Simulation summary

With DFT (PBEsol), we obtain for TiMoN2 (P-3m1) a lowest zone-centre optic mode frequency (negative when imaginary) of 233.8 cm^-1.
Calculations on C49 TiSi2(001) (film thickness 9.0 Å) with DFT (PBE) yield a density of electronic states g(E) within roughly 0.2 eV on either side of the Fermi level of 0.364 states/eV per atom.